Simulation summary

Task: estimate the HSE result for CaVSi4O11 (space group Pna21).
Answer: maximum magnitude of the atomic-sphere moment μ(V) 0.70 Bohr magnetons and maximum magnitude of the atomic-sphere moment μ(O) 0.11 Bohr magnetons